{"compound": "AuGa₅Te₈ (gold gallium telluride)", "space_group": "C2, No. 5", "method": "r2SCAN + SOC", "remark": "The undoped crystal's own electrons and holes change the coefficient by 10 μV/K or more up to 10¹⁸ per cm³ at 300 K, up to 10¹⁹ at 600 K and up to 10²⁰ at 900 K, and the second set's often at heavier doping and lower temperature too. Those values, of which some even have their sign reversed, hang on the gap, and on giving electrons and holes the same relaxation time. r2SCAN usually makes a gap too narrow. HSE06 gives these bands a gap of 0.44 eV", "Seebeck coefficient at zero doping and T = 300 K [uV/K]": -118, "Seebeck coefficient at zero doping and T = 600 K [uV/K]": -96, "Seebeck coefficient at zero doping and T = 900 K [uV/K]": -85}
{"compound": "AgP₂ (silver diphosphide)", "space_group": "P2₁/c, No. 14", "system": "conduction electrons", "method": "r2SCAN + SOC", "remark": "The undoped crystal's own electrons and holes change the coefficient by 10 μV/K or more up to 10¹⁸ per cm³ at 900 K, and the second set's often at heavier doping and lower temperature too. Those values hang on the gap, and on giving electrons and holes the same relaxation time. r2SCAN usually makes a gap too narrow. HSE06 gives these bands a gap of 1.23 eV", "maximum PF/τ at room temperature [×10¹⁰ W/(m K² s)]": 14, "maximum PF/τ at 600 K [×10¹⁰ W/(m K² s)]": 39, "maximum PF/τ at 900 K [×10¹⁰ W/(m K² s)]": 67}